[PET-OMat-S+D3(BJ) (machine-learned potential)] Zr3Pt2NiGe3 (P3m1): shear modulus (Hill average) = 65.61 GPa, Young's modulus (Hill average) = 171.2 GPa, elastic constant C11 = 234.2 GPa, elastic constant C12 = 105.6 GPa, elastic constant C13 = 96.91 GPa, elastic constant C33 = 248.7 GPa